HSE06 run on Na2NiVF7 (space group Imma) (remark: not the ground state) finished: calculated gap between the highest occupied and lowest unoccupied levels = 3.459 eV, maximum local spin moment = 1.794 μ_B